Calculated properties

orthorhombic Sr₂PbGe₂ (space group Cmmm, #65) by DFT (r2SCAN) → volume 29 Å³/atom
orthorhombic RbNa₂AuO₂(010) surface (space group Pnnm, #58), t_film = 10.1 Å by DFT-PBEsol → surface energy 0.4 J/m2
cubic ScZrRh₂ (space group Fm3̄m, #225), Nb_Zr, 1 of 8 replaced by r2SCAN+D3(BJ)-ATM+SOC → density of states within about 0.4 eV of the Fermi level 0.765 states/eV per atom
trigonal Sc₃ZrGe₂C₂ (space group P3m1, #156), Hf_Sc (site 1 of 3), 1 of 12 replaced by HSEsol → density of states within about 0.4 eV of the Fermi level 0.204 states/eV per atom